Calculated properties

r2SCAN predicts that La2NH3 [C2/m] has a mean Bader charge (La) of 1.88 e, a mean Bader charge (N) of -1.69 e and a mean Bader charge (H) of -0.69 e.
r2SCAN predicts that Fe3Co5 [C2] has a mean Bader charge (Fe) of 0.22 e and a mean Bader charge (Co) of -0.13 e.